DFT results

According to DFT-PBEsol, Cs2MoOBr5 (I4mm) ((001) in-plane biaxial strain of +3%) has a volume of 33.9 Å³/atom. At the DFT-PBEsol level, Ca2MgS3 (Immm) shows a calculated band gap of 2.43 eV. At the DFT (r2SCAN) level, NiMoO3 (R-3) ((0001) in-plane biaxial strain of +2%) shows a density of states within about 0.2 eV of the Fermi level of 0.381 states/eV per atom, a spin polarisation near the Fermi level of 50.92 %, a largest spin moment on one atom of 1.501 μB, an energy relative to the unstrained cell of 7.444 meV/atom and a mean in-plane stress, positive in tension of 5.415 GPa. At the hybrid DFT (HSE06) level, Mg2SeTe (P4/mmm) shows a calculated smallest direct gap of 1.651 eV. According to hybrid DFT (HSE06), CaCd2La (Fm-3m) (remark: doubtful: it includes the strain energy of another functional's geometry) has a formation energy of -0.39 eV/atom. At the DFT (LDA) level, Na3ClBr2 (P-3m1) shows a hole mass (harmonic mean over directions) of 0.978 m_e, a shear modulus (Hill average) of 14.84 GPa, a Young's modulus (Hill average) of 37.79 GPa, an elastic constant C11 of 46.82 GPa and an elastic constant C12 of 16.19 GPa. At the DFT (LDA) level, NaAl2S3I (Cm) shows a calculated band gap of 2.26 eV. According to DFT-PBEsol, BaMgIn3 (I4mm) has an elastic constant C33 of 64.42 GPa, an elastic constant C44 of 22.68 GPa, a Drude plasma energy (mean over directions) of 4.269 eV, a Drude plasma energy (in the basal plane) of 4.798 eV, a resistivity times mean free path, ρλ (mean over directions) of 20.59 10⁻¹⁶ Ω m² and a resistivity times mean free path, ρλ (in the basal plane) of 16.95 10⁻¹⁶ Ω m².